Computed values

Task: estimate the r2SCAN meta-GGA result for a H interstitial defect in zinc-blende BP (remark: this charge state isn't settled).
Answer: nearest-neighbour H–B distance, charge state +1 1.26 Å and nearest-neighbour H–B distance, charge state 0 1.22 Å

Q: What does DD-RSH-CAM give for H on As's site in cubic BAs (F-43m)?
A: The nearest-neighbour H–B distance, charge state +1 is 1.21 Å, the magnitude of the H displacement from its lattice site for defect charge +1 is 0.88 Å, the nearest-neighbour H–B distance, charge state 0 is 1.19 Å, the magnitude of the H displacement from its lattice site for defect charge 0 is 0.96 Å, the nearest-neighbour H–B distance, charge state -1 is 1.19 Å and the magnitude of the H displacement from its lattice site for defect charge -1 is 0.92 Å.

Q: What does DD-RSH-CAM give for a H interstitial defect in monoclinic B4C (Cm)?
A: The nearest-neighbour H–B distance, charge state +1 is 1.24 Å and the nearest-neighbour H–B distance, charge state -1 is 1.15 Å.